Formula & Symmetry & Functional & Result \\
\hline
rhombohedral CH$_3$O$_3$PPb & R-3, rhombohedral & r²SCAN+rVV10 & 11 component of the elastic stiffness tensor in Voigt notation 19.6 GPa; 12 component of the elastic stiffness tensor in Voigt notation 5.4 GPa; 13 component of the elastic stiffness tensor in Voigt notation 5.3 GPa; 33 component of the elastic stiffness tensor in Voigt notation 93.9 GPa; 44 component of the elastic stiffness tensor in Voigt notation 9.2 GPa; 14 component of the elastic stiffness tensor in Voigt notation 0.3 GPa \\
monoclinic As4 La5 Se1 & C2/m, monoclinic & r²SCAN+rVV10 & enthalpy of formation -1.97 eV atom⁻¹ \\
Na3Li(NO3)4 & R32 & DFT-r2SCAN & distance to the convex hull 36 meV/atom; cohesive energy per atom 3.87 eV atom⁻¹; ρ$_{calc}$ 2.21 g cm⁻³ \\
cubic Fe4 Pd1 V1 & F-43m, cubic & DFT-r2SCAN & σ$_{abs}$/V for a small spherical nanoparticle in water at λ = 400–700 nm 13 μm²/μm³; σ$_{abs}$/V for a small spherical nanoparticle in water at λ = 700–1350 nm 3.8 μm²/μm³ \\